Calculated properties

According to DFT-LDA, Pb5SSe3Te (I4mm) (-0.75% uniaxial strain along [001]) (remark: doubtful: the gap is so narrow that the bands may be crossed or inverted) has a calculated smallest direct gap of 0.108 eV.